Computed values

According to r2SCAN, the (10-14) surface of Y2AuAl6Si4 in R-3m (ending in Si over YAl2) has a surface energy of 1.08 J/m².
At the r²SCAN+rVV10 level, the (0 1 0) face of Sr3Pd4Bi4 in #71 (top layer Sr3Pd4Bi4, then Sr3Pd4Bi4) shows a surface energy of 0.87 J/m².
At the r²SCAN+U level, the (001) surface of CaVO3 in P-1 (ending in Ca over 3 O) shows a surface energy of 0.97 J/m².
According to r2SCAN, the (1 0 0) face of Au2ZrAl in #225 (top layer a half layer of Au, then ZrAl) has a surface energy of 1.66 J/m².
At the r2SCAN level, the (0 0 1) face of Ce2WC2 in #136 (top layer 2 Ce, then C) shows a surface energy of 1.08 J/m².
At the r²SCAN+rVV10 level, the (0 1 1) face of Bi2SeS2 in #71 (top layer S, then Bi) shows a surface energy of 0.29 J/m².
According to r2SCAN, the (010) surface of Cr2IrB2 in Pnnm (ending in B over Ir) has a surface energy of 3.34 J/m².
According to r2SCAN, the (0 0 1) face of CuScOSe in #129 (top layer a half layer of Cu, then Se) has a surface energy of 0.81 J/m².
According to r2SCAN, the (1 1 0) face of tin tungstate in #52 (top layer O, then O, O, W and O) has a surface energy of 0.49 J/m².
According to r2SCAN, the (10-11) face of FeNi3 in #194 (top layer FeNi, then 2 Ni) has a surface energy of 2.67 J/m².
According to r2SCAN, the (0 0 1) face of gamma-copper molybdate (top layer O, then O, Cu, O, O, Mo, Cu, O, O, Mo, 2 O, O and O) has a surface energy of 0.48 J/m².
At the r²SCAN+U level, the (1 0 0) face of CrTiWO6 in #102 (top layer 3 O, then CrTiW) shows a surface energy of 1.38 J/m².